1. fifth transition state in the aqueous cleavage of the Zr-O bond of Zr(OH)3-OZr(OH)3 (a cluster model of ZrO2) by HF2⁻, 3 further explicit waters, etchant at 1 mol/L, a path on which the metal first binds the new group; at this point: Zr-O breaks: B3LYP-D4/C-PCM Zr-O bond distance (bond to the leaving group) 3.472 Å, imaginary frequency magnitude 62 cm⁻¹
2. the fourth transition state in the aqueous cleavage of the Zr-O bond of ZrF3-OZr(OH)3 (a cluster model of ZrO2) by HF2⁻, 3 further explicit waters, etchant at 1 mol/L, a path on which the metal first binds the new group; at this point: Zr-O breaks: B3LYP-D4/C-PCM Zr-O bond distance (bond to the leaving group) 2.962 Å, imaginary frequency magnitude 86 cm⁻¹
3. fourth transition state in the aqueous cleavage of the Zr-O bond of Zr(OH)3-OZr(OH)3 (a cluster model of ZrO2) by HO2⁻ (keeping its O-O bond), 3 further explicit waters, etchant at 1 mol/L, a path on which the metal first binds the new group; at this point: 2 H transfers: B3LYP-D4/C-PCM Zr-O bond distance (bond to the leaving group) 2.095 Å, imaginary frequency magnitude 408 cm⁻¹
4. gaseous ZrOCl, name: chlorooxozirconium: ωB97X-D3(BJ) Zr–O distance 1.720 Å, Zr–Cl distance 2.358 Å, θ(Cl–Zr–O) 112 degrees
5. gaseous Zr(OtBu)4: PBE0-D3(BJ) coordination bond length Zr-O, central atom to ligand 1.925 Å, partial charge on the central Zr from IAO population analysis 1.57 e, Bader partial charge on the Zr centre 2.64 e
6. the transition state in the aqueous cleavage of the Zr-O bond of Zr(OH)2F-OZr(OH)3 (a cluster model of ZrO2) by OH⁻, 3 further explicit waters, etchant at 1 mol/L, hydrolysis; at this point: Zr-O breaks: B3LYP-D4/C-PCM Zr-O bond distance (bond to the leaving group) 3.044 Å, imaginary frequency magnitude 110 cm⁻¹
7. TS1 (ZrF3-OZr(OH)3 + HF, Zr–O cleavage, ZrO2 cluster model, aq.), 3 further explicit waters, etchant at 1 mol/L, a path on which the metal first binds the new group; at this point: Zr-F forms and H transfer: B3LYP-D4/C-PCM Zr-O bond distance (bond to the leaving group) 2.166 Å, imaginary frequency magnitude 87 cm⁻¹, d(Zr–F) of the forming bond 3.200 Å, angle between the forming bond and the leaving-group bond 92 degrees